crystal  symmetry  theory  result
GaI4LiNa2  No. 10  r²SCAN+rVV10  ΔE(VB1–VB2) 1.14 eV
Cs2RbMo3F12  R-3m  r²SCAN+U  EFG V_zz (Cs) -4.74 ×10²¹ V/m²; cesium electric field gradient (EFG) asymmetry parameter 0.00; absolute value of eQV_zz/h at the cesium nucleus 0.393 MHz; maximum cesium nuclear quadrupole resonance (NQR) frequency 0.084 MHz; EFG V_zz (Rb) 6.08 ×10²¹ V/m²; rubidium electric field gradient (EFG) asymmetry parameter 0.00
C6H7NO3S  No. 29  r²SCAN+rVV10  ⟨V_Bader⟩(C) 11.6 Å3; ⟨V_Bader⟩(H) 4.5 Å3; ⟨V_Bader⟩(O) 17.2 Å3; ⟨V_Bader⟩(N) 13.0 Å3; ⟨V_Bader⟩(S) 5.2 Å3
Au4Ir3La8Pd  No. 166  r2SCAN meta-GGA  volume-normalized absorption cross section of a small nanosphere in water (400–700 nm) 20 μm²/μm³; volume-normalized absorption cross section of a small nanosphere in water (700–1350 nm) 4.6 μm²/μm³
AuCsORb2  No. 123  r²SCAN+rVV10  volume 34 Å³ per atom
AlCoRuSi  No. 47  r2SCAN meta-GGA  worst-axis ρ_0λ 37.1 ×10⁻¹⁶ Ω m²
AcFrS2  No. 166  r²SCAN+rVV10  CBM effective mass 0.53 m_e
Nb4S2Se2Ta  No. 12  r2SCAN meta-GGA  absorptive part of the interband relative permittivity at 3 eV 14; absorptive part of the interband relative permittivity at 5 eV 8.2